Computed values

RhSn2 in Cmce, -1% uniaxial strain along [100] | HSE12 | energy relative to the unstrained cell 1.158 meV/atom | uniaxial stress, positive in tension -1.603 GPa
Cs2InBiI6 in R-3 | HSE12s | calculated band gap 1.23 eV